Computed values

formula	symmetry	system	method	remark	result
FeB-type titanium monosilicide	Pnma	-	hybrid DFT (HSE06)	-	D(E) averaged from about 0.4 eV below to about 0.4 eV above E_F 0.265 states/eV per atom
Ti3VC3	Cmcm	neutral Ti interstitial, 28-atom cell	rev-vdW-DF2	doubtful: the average over energy may be far from the value at the Fermi level itself, and can even change the other way	D(E) averaged from about 0.4 eV below to about 0.4 eV above E_F 0.473 states/eV per atom
BaNi2SnSb	P4/nmm	-	DFT (r2SCAN)	-	D(E) averaged from about 0.4 eV below to about 0.4 eV above E_F 0.666 states/eV per atom
Ba3 Li1 Nb2 O9	P-3m1	-	DFT (LDA)	-	D(E) averaged from about 0.4 eV below to about 0.4 eV above E_F 0.672 states/eV per atom
Cu1 Pd2 Sc1	P4/mmm	substitutional zinc impurity at the palladium site, 1 in 16	DFT (r2SCAN)	-	D(E) averaged from about 0.4 eV below to about 0.4 eV above E_F 0.456 states/eV per atom
Cu1 P1 Se1	Pnma	-	DFT-PBEsol	-	D(E) averaged from about 0.4 eV below to about 0.4 eV above E_F 0.224 states/eV per atom
Ba3 Mo1 O9 Ti2	P-3m1	-	HSEsol+SOC	doubtful: the run may have ended in a false, metastable or unconverged electronic or spin state	D(E) averaged from about 0.4 eV below to about 0.4 eV above E_F 0.166 states/eV per atom
Si1 Ta3	P1	substitutional titanium impurity at the tantalum site (4-fold site), 1 in 24	r2SCAN+D3(BJ)-ATM	-	D(E) averaged from about 0.4 eV below to about 0.4 eV above E_F 0.614 states/eV per atom
In3 Se4	P-43m	substitutional sulfur impurity at the selenium site, 1 in 16	HSE03	-	D(E) averaged from about 0.4 eV below to about 0.4 eV above E_F 0.306 states/eV per atom
Ag12 Al1 Ga5	P-62m	-	DFT (r2SCAN)	-	D(E) averaged from about 0.4 eV below to about 0.4 eV above E_F 0.300 states/eV per atom; ΔH_mix relative to Ag2Al (P-62m) and Ag2Ga (P-62m) -0.265 meV per atom
ordered CaGa0.5Al0.5	Cmcm	substitutional indium impurity at the aluminum site, 1 in 8	r2SCAN-L	-	D(E) averaged from about 0.4 eV below to about 0.4 eV above E_F 0.604 states/eV per atom
Pd1 Si1 Ti1	P-62m	-	LAK	-	D(E) averaged from about 0.4 eV below to about 0.4 eV above E_F 0.550 states/eV per atom
Hf2MoPt	P4/mmm	neutral O interstitial, 32-atom cell	vdW-DF2	-	D(E) averaged from about 0.4 eV below to about 0.4 eV above E_F 0.674 states/eV per atom
AgZn2Ga	P4/mmm	Cu substituting for Zn, 1 in 16	DFT (r2SCAN)	doubtful: the k-mesh, or the interpolation on it, may be too coarse	D(E) averaged from about 0.4 eV below to about 0.4 eV above E_F 0.246 states/eV per atom
Fe4Pt3Ni7	P4/mmm	Li substituting for Ni (site 4 of 4), 14.3% Li	DFT-PBEsol	-	D(E) averaged from about 0.4 eV below to about 0.4 eV above E_F 1.145 states/eV per atom; electron spin polarization in an energy window around E_F -43.73 %; total magnetization of the cell 15.23 Bohr magnetons; maximum local spin moment 2.736 Bohr magnetons
RuCo2Ni	P3m1	neutral Ru-on-Co antisite (next to 9 Co and 3 Ni), 36-atom cell	r2SCAN+rVV10	-	D(E) averaged from about 0.4 eV below to about 0.4 eV above E_F 1.049 states/eV per atom; electron spin polarization in an energy window around E_F -28.82 %; maximum local spin moment 1.992 Bohr magnetons